Computed values

When a GaAl2GeSiAs3(11-23) slab (space group R3m) is calculated with r2SCAN (remark: may be polar), the E_surf is 1.03 J m-2. When a Cu3TaO4(31-1) slab (space group C2/c) is calculated with r²SCAN+U+rVV10, the E_surf is 0.83 J m-2. We ran r2SCAN on a Ti8OsSi15O48(110) slab (space group P1) and found that its E_surf is 0.77 J m-2. We ran r²SCAN+U on the (110) surface of Mn5O8 (space group P4332) and found that its E_surf is 1.01 J m-2. When a La2YB3O9(31-1) slab (space group C2/c) is calculated with r2SCAN, the E_surf is 0.74 J m-2. We ran r2SCAN on the (101) surface of SrIrGa4 (space group Pmma) and found that its E_surf is 1.07 J m-2. When a NbNi8(110) slab (space group I4/mmm) is calculated with r2SCAN, the E_surf is 2.42 J m-2. We ran r2SCAN on a Li2Pd2Be(101) slab (space group Pm) and found that its E_surf is 1.02 J m-2.